Computed values

With HSE06, we obtain for CrB-type niobium monoboride (r2SCAN structure, axes c < a < b) a mean Fermi velocity of 7.88 ×10⁵ m/s.

Calculations on HfVSi (space group P4/nmm, #129) (r2SCAN structure) with r²SCAN yield a mean Fermi velocity of 5.00 ×10⁵ m/s.

Calculations on CsCl-type TiRu (r2SCAN structure) with LAK yield a mean Fermi velocity of 7.49 ×10⁵ m/s.

With HSE06, we obtain for Zr₅AlPb₃ (space group P6₃/mcm, #193) (r2SCAN structure) a mean Fermi velocity of 3.96 ×10⁵ m/s.

With r²SCAN, we obtain for titanium diantimonide (space group I4/mcm, #140) (r2SCAN structure) a mean Fermi velocity of 3.87 ×10⁵ m/s.

Calculations on L12 TaIr₃ (space group Pm-3m, #221) (r2SCAN structure) with r²SCAN yield a mean Fermi velocity of 8.10 ×10⁵ m/s.

With r²SCAN, we obtain for MnP-type RhSb (r2SCAN structure, axes b < a < c) a mean Fermi velocity of 5.37 ×10⁵ m/s.

With HSE06, we obtain for Lu₃NiGa₅ (space group P-62m, #189) (r2SCAN structure) a mean Fermi velocity of 6.08 ×10⁵ m/s.

With PBEsol, we obtain for MgZn2-type ZrRe₂ (r2SCAN structure) a mean Fermi velocity of 3.68 ×10⁵ m/s.

With HSE06, we obtain for molybdenum diphosphide (space group Cmc2₁, #36) (r2SCAN structure, axes a < c < b) a mean Fermi velocity of 4.38 ×10⁵ m/s.

With r2SCAN+SOC, we obtain for Y₃AlC₃ (space group Pmma, #51) (r2SCAN structure, axes b < a < c) (remark: without dispersion, so weakly bound layers or chains may lie too far apart) a mean Fermi velocity of 5.27 ×10⁵ m/s.

Calculations on Sc₂Pt (space group Pnma, #62) (r2SCAN structure, axes b < a < c) with LAK yield a mean Fermi velocity of 2.05 ×10⁵ m/s.

Calculations on LaIr₃B₂ (space group P6/mmm, #191) (r2SCAN structure) with r²SCAN yield a mean Fermi velocity of 5.56 ×10⁵ m/s.

With r2SCAN+SOC, we obtain for VRh (space group P4/mmm) (r2SCAN structure) (remark: the lattice has imaginary phonons at 295 K in one or more functionals) a mean Fermi velocity of 5.32 ×10⁵ m/s.

Calculations on CsCl-type LiTl (r2SCAN structure) with LAK yield a mean Fermi velocity of 14.2 ×10⁵ m/s.

With PBEsol, we obtain for NiAsSe (space group P2₁3, #198) (r2SCAN structure) a mean Fermi velocity of 4.21 ×10⁵ m/s.